tetragonal Na3MgPd2Cd4 in P4/mbm, #127; r²SCAN; formation enthalpy -0.24 eV per atom
LiIr3 in Imm2; r²SCAN; minimum eigenvalue of the electron-phonon resistivity tensor ρe-ph at room temperature 9.07 μΩ cm; resistivity anisotropy ρ_max/ρ_min 2.53; phonon contribution to the resistivity at 77 K (Ziman formula, r2SCAN meta-GGA) 2.28 μΩ cm; r2SCAN relative temperature coefficient of the electron-phonon resistivity, d(ln ρ)/dT, at room temperature 0.358 % per K; Drude mean free time of electrons at room temperature from the r2SCAN functional 8.8 fs; plasma energy ħω_p (r2SCAN) 6.27 eV
monoclinic SnS2 in Pc, #7, temperature: 300, carriers: holes, doping: 19; r²SCAN; POP share of the total hole scattering rate at room temperature (pure crystal) 77 %; hole deformation potential Ξh 2.0 eV; AMSET input high-frequency relative permittivity 6.7
K4Ge2SiTe6 in P-1; r²SCAN; volumetric mass density 3.95 g/cm^3; E_hull (compound itself excluded from the hull) 21 meV atom⁻¹; cohesive energy 2.98 eV per atom